Simulation summary

| Crystal | Space group | Theory | Result |
|---|---|---|---|
| ZrNbC$_2$ | P4/mmm | DFT (LDA) | formation energy -0.8 eV/atom |
| calcium thiogallate | I4/m | PET-MAD-S 1.6 (machine-learned potential) | lowest q = 0 optical phonon frequency ν$_{opt}$ (minus sign if imaginary) 43.65 cm^-1 |